## gadolinium disulfide (space group #14), (001) surface, 11.6 Å thick layer
PET-OMat-S+D3(BJ) (machine-learned potential) results
surface energy: 1.12 J/m^2

## MgSc2Hf (space group #166), (11-20) surface, 11.1 Å thick layer
DFT-PBEsol results
surface energy: 1.39 J/m^2

## BaCo2Ga5 (space group #71), (010) surface, 10.3 Å thick layer
PET-OMat-S (machine-learned potential) results
surface energy: 0.82 J/m^2

## Ca2MgPAs (space group #36), (010) surface, 7.9 Å thick layer
DFT-r2SCAN results
surface energy: 0.95 J/m^2

## KSnH (space group #11), (010) surface, 11.4 Å thick layer
sX-LDA results
remark: doubtful: it includes the strain energy of another functional's geometry
surface energy: 0.46 J/m^2

## MgIn6Sn2 (space group #164), (10-11) surface, 8.2 Å thick layer
DFT-HSE06 results
remark: doubtful: it includes the strain energy of another functional's geometry
surface energy: 0.35 J/m^2

## Rh3Cu4 (space group #139), (110) surface, 5.7 Å thick layer
PET-OMat-S (machine-learned potential) results
surface energy: 1.95 J/m^2

## HfTi2V2N5 (space group #139), (110) surface, 8.5 Å thick layer
DFT-HSE06 results
remark: doubtful: it includes the strain energy of another functional's geometry
surface energy: 1.17 J/m^2